Computed values

Compound, Case, Theory, Remark, Result
a-In–Ga–Zn–O with cation ratio In:Ga:Zn = 2:2:1, "Ga atom (bonded to 4 O at 1.82 to 1.87 Å), defect-free, quenched sample 3", r2SCAN with semicore states, such values missed their lab check; a learned potential made the glass, NQCC C_Q for Ga-71 -13.7 MHz
"freestanding Hf0.5Zr0.5O2 membrane with (110) faces and 8 cation layers, derived from the monoclinic P21/c polymorph", "Hf and Zr in alternate planes, 2×1 cell, bare", r2SCAN+rVV10, this method missed its lab check, "Δd_1,2/d_bulk (cation layers counted from the higher-vacuum-level face) -16.7 %; Δd_2,3/d_bulk (cation layers counted from the higher-vacuum-level face) 7.4 %; Δd_3,4/d_bulk (cation layers counted from the higher-vacuum-level face) -5.3 %; Δd_4,5/d_bulk (cation layers counted from the higher-vacuum-level face) 3.1 %; Δd_5,6/d_bulk (cation layers counted from the higher-vacuum-level face) -5.3 %; Δd_6,7/d_bulk (cation layers counted from the higher-vacuum-level face) 7.3 %"